[PET-OMAD-S (machine-learned potential)] hexagonal ScZrSnC (P6_3mc), (11-20) face, 8.3 Å thick: E_surf = 1.8 J m⁻²
[mBJ] orthorhombic CsRbNiCl5 (Imm2): calculated energy band gap = 0.9 eV